Calculated properties

Calculations on a lanthanum–lanthanum defect pair (LaHf–LaHf) in hafnium(IV) silicate (I4₁/amd) (charge 0, spin 1, about C1 symmetry, nucleus: La with 8 O at 2.27 to 2.52 Å, part of the defect, 6.05 Å from the atom with the most spin) with r2SCAN on HSE06 geometries (remark: the defect's images may have set the spin's place; the isotropic part lacks core polarization) yield an isotropic hyperfine constant a_iso of ¹³⁹La of -0.28 MHz and an axial component T of the ¹³⁹La A-tensor (A∥ = a_iso + 2T) of 26.1 MHz.
Calculations on N at the Σ7 (111) twist grain boundary in fcc Cu (interstitial, 2.58 solute atoms per nm²) with LAK + Landauer transport (remark: the same calculation in r2SCAN missed its lab check on pure metals' clean boundaries; may not be converged) yield a change in specific resistance relative to the clean grain boundary of 0.429 fΩ m², an area-specific resistance of 0.533 fΩ m², an average electron reflection coefficient of 37.3 % and a ballistic Landauer conductance per unit area of 0.6990 ×10¹⁵ S/m².
Calculations on Sn-alloyed SrHfO₃ perovskite with 4 Sn on the Hf sublattice per 8 formula units (one SQS realization, zero-stress geometry, s.g. P-1) with r2SCAN+rVV10 (remark: not checked against measurements) yield a Hf-site ECoN of 6, a maximum hafnium offset with respect to its site in the ideal structure of 0.00 angstrom, an average bond length at the Sn sites of 2.060 angstrom, a minimum bond length around Sn of 2.049 angstrom, a Sn-site ECoN of 6 and a maximum tin offset with respect to its site in the ideal structure of 0.00 angstrom.
Calculations on carbon replacing oxygen (CO) in monoclinic zirconium(IV) oxide (P2₁/c) (O site type: 4 × Zr at mean 2.21 Å, spin polarization 1 μB at q = -1 and 0 μB at q = -2) with HSE06 (remark: one charge is never the lowest (negative U)) yield a (-1/-2) defect level above the top of the valence band of 2.79 eV and a (-1/-2) defect level below the bottom of the conduction band of 2.50 eV.